When LaRu2P2 in I4/mmm is calculated with GGA-PBE, the density of states N(E) averaged over approximately E_F ± 0.2 eV is 0.459 states/eV per atom.